First-principles data

Within PBEsol on HSE06 geometries, a Pt dopant on a Zn site in ZnO (zinc oxide) (charge -1, spin 1/2, about Cs symmetry, nucleus: Pt with 3 O at 2.04 to 2.29 Å and 2 Zn at 2.67 to 2.68 Å, part of the defect and with the most spin) (remark: transition-metal guests' couplings missed their lab check; the orbital term is left out, and may be large) is found to have an anisotropic ¹⁹⁵Pt hyperfine coupling constant b (A∥ = a + 2b) of -153 MHz.